First-principles data

Compound	Case	Method	Remark	Gallium-71 quadrupolar coupling C_Q [MHz]
amorphous form of InGaZnO$_4$	Ga atom (bonded to 5 O; 3.34 Å from the defect) at an O vacancy holding one H (charge +1; as H on metal; the missing O was bonded to 3 In and 1 Zn; nearest metals In at 2.1 Å, In at 2.3 Å, In at 2.4 Å, Zn at 2.4 Å and Zn at 3.0 Å)	HSE06 on r2SCAN geometries	such values missed their lab check; a learned potential made the glass	-22.5